With LDA, we obtain for the PtSSe-on-PtSe2 bilayer, with the PtSSe layer ordered S-Pt-Se upward, going from AbC AcB to AbC BaC stacking by sliding (bottom-up stacking notation, uppercase anions, strained into a commensurate 1×1 cell) (remark: not checked against measurements) a maximum restoring shear stress for interlayer sliding away from AbC BaC stacking of 874 MPa. With r²SCAN+rVV10, we obtain for a parallel bilayer of H-WTe2 on HfS2 sliding from AbC AbA to AbC BcB stacking (bottom-up stacking notation, uppercase anions, strained into a commensurate 1×1 cell) (remark: not checked against measurements; rough, as the gap is nearly or fully closed) a peak interlayer shear stress (out of AbC AbA stacking) of 361 MPa. Calculations on a MgBr2 layer stacked antiparallel on GaSe and sliding from the AbbA BaC to the AbbA CbA configuration (bottom-up stacking notation, uppercase anions, strained into a commensurate 1×1 cell) with LDA (remark: not checked against measurements) yield a peak interlayer shear stress (out of AbbA CbA stacking) of 227 MPa.